| compound | symmetry | theory | Ba 5d contribution to N(EF) in states per eV per Ba atom | Pd 4d contribution to N(EF) in states per eV per Pd atom | Ga 4s contribution to N(EF) in states per eV per Ga atom | Ga 4p contribution to N(EF) in states per eV per Ga atom | Sn 5s contribution to N(EF) in states per eV per Sn atom | Sn 5p contribution to N(EF) in states per eV per Sn atom |
|---|---|---|---|---|---|---|---|---|
| Ba2Pd6GaSn | C2/m | r2SCAN meta-GGA | 0.21 | 0.18 | 0.039 | 0.45 | 0.037 | 0.68 |